{"compound": "2D NbOClI of NbOI2 type with alternating Cl–I bridge order and metal pairing across Cl", "system": "coherent switching, fixed cell", "method": "HSE06 on r2SCAN+rVV10 geometries", "remark": "not checked against measurements; not at this method's own saddle", "switching barrier [meV per 8-atom cell]": 30.87}